{"compound": "CuI2O6", "space_group": "#11", "method": "r2SCAN+rVV10", "magnitude of m_s(Cu) with SOC [μ_B]": 0.69, "spin contribution to the total magnetic moment with SOC [μB per formula unit]": 1.00}
{"compound": "CaF6U", "space_group": "#225", "method": "r2SCAN+U", "magnitude of m_s(U) with SOC [μ_B]": 1.57, "spin contribution to the total magnetic moment with SOC [μB per formula unit]": 1.90}
{"compound": "EuO6OsSr2", "space_group": "#14", "method": "r2SCAN", "magnitude of m_s(Eu) with SOC [μ_B]": 6.00, "magnitude of m_s(Os) with SOC [μ_B]": 1.25}
{"compound": "Al3FeSn2Y3", "space_group": "#189", "method": "r2SCAN", "magnitude of m_s(Fe) with SOC [μ_B]": 2.14}
{"compound": "AcMoO4", "space_group": "#88", "method": "r2SCAN+U", "magnitude of m_s(Mo) with SOC [μ_B]": 0.46}
{"compound": "Cs2O5PuRb", "space_group": "#71", "method": "r2SCAN", "magnitude of m_s(Pu) with SOC [μ_B]": 1.03}
{"compound": "FePt2", "space_group": "#71", "method": "r2SCAN", "magnitude of m_s(Fe) with SOC [μ_B]": 3.36, "magnitude of m_s(Pt) with SOC [μ_B]": 0.31, "spin contribution to the total magnetic moment with SOC [μB per formula unit]": 3.83}
{"compound": "BrFeI2", "space_group": "#44", "method": "r2SCAN+U+rVV10", "magnitude of m_s(Fe) with SOC [μ_B]": 3.76, "magnitude of m_s(I) with SOC [μ_B]": 0.21, "magnitude of m_s(Br) with SOC [μ_B]": 0.16}
{"compound": "Yb2IrGe2", "space_group": "C2/m", "method": "r2SCAN", "magnitude of m_s(Yb) with SOC [μ_B]": 0.20, "spin contribution to the total magnetic moment with SOC [μB per formula unit]": 0.40}
{"compound": "CrIr2Zn2", "space_group": "#139", "method": "r2SCAN", "magnitude of m_s(Cr) with SOC [μ_B]": 2.41}
{"compound": "CsIrO6Po", "space_group": "#74", "method": "r2SCAN", "magnitude of m_s(Ir) with SOC [μ_B]": 0.57}
{"compound": "FeI6Rh", "space_group": "#162", "method": "r2SCAN+U+rVV10", "magnitude of m_s(Fe) with SOC [μ_B]": 3.83}
{"compound": "CoHgO8Pu2", "space_group": "#65", "method": "r2SCAN+U", "magnitude of m_s(Co) with SOC [μ_B]": 2.51, "magnitude of m_s(Pu) with SOC [μ_B]": 1.76}
{"compound": "Br2I2Pa", "space_group": "#55", "method": "r2SCAN+rVV10", "magnitude of m_s(Pa) with SOC [μ_B]": 0.76, "spin contribution to the total magnetic moment with SOC [μB per formula unit]": 0.90}
{"compound": "Cu2PuS5Sr2", "space_group": "#12", "method": "r2SCAN", "magnitude of m_s(Pu) with SOC [μ_B]": 3.92, "spin contribution to the total magnetic moment with SOC [μB per formula unit]": 3.85}
{"compound": "CoRh4SnZn2", "space_group": "#123", "method": "r2SCAN", "magnitude of m_s(Co) with SOC [μ_B]": 2.36, "magnitude of m_s(Rh) with SOC [μ_B]": 0.30, "spin contribution to the total magnetic moment with SOC [μB per formula unit]": 3.38}
{"compound": "Fe2Sc6Sn", "space_group": "#71", "method": "r2SCAN", "magnitude of m_s(Sc) with SOC [μ_B]": 0.23, "spin contribution to the total magnetic moment with SOC [μB per formula unit]": 1.46}
{"compound": "Mn2Na3O6Pu", "space_group": "#12", "method": "r2SCAN+U", "magnitude of m_s(Mn) with SOC [μ_B]": 4.24, "magnitude of m_s(Pu) with SOC [μ_B]": 2.57}
{"compound": "CuO8P2Sb", "space_group": "#11", "method": "r2SCAN", "magnitude of m_s(Cu) with SOC [μ_B]": 0.68}
{"compound": "Cl8CrPbSn2", "space_group": "#2", "method": "r2SCAN+U+rVV10", "magnitude of m_s(Cr) with SOC [μ_B]": 3.46}
{"compound": "B2Fe2Ta", "space_group": "#139", "method": "r2SCAN", "magnitude of m_s(Fe) with SOC [μ_B]": 2.18, "spin contribution to the total magnetic moment with SOC [μB per formula unit]": 4.34}
{"compound": "Fe2O8PaV", "space_group": "#119", "method": "r2SCAN+U", "magnitude of m_s(Fe) with SOC [μ_B]": 3.71}
{"compound": "Ca2Ni4RhSb3", "space_group": "#115", "method": "r2SCAN", "magnitude of m_s(Rh) with SOC [μ_B]": 0.32}
{"compound": "K2O6SbU", "space_group": "#225", "method": "r2SCAN+U", "magnitude of m_s(U) with SOC [μ_B]": 0.83}